formula, symmetry, theory, volume [Å³/atom]
InAlPAs, #25, rSCAN, 24
Mg3BeAs2O, #123, DFT (PBEsol), 18
LiHg2TlSe2S2, #5, optB88-vdW, 28
In5AlN6, P3m1, hybrid DFT (HSE06), 15
TiVCN, #99, SOGGA, 9
Ba2ScVO6, #225, DFT (r2SCAN), 13
Ca2Zn2Al, Immm, DFT (r2SCAN), 23
La2Ag3Ga, #8, r²SCAN+SOC, 24